DFT results

(10-12) Na2In3Ge3 surface (P63cm); r2SCAN; surface formation energy: 0.50 J m-2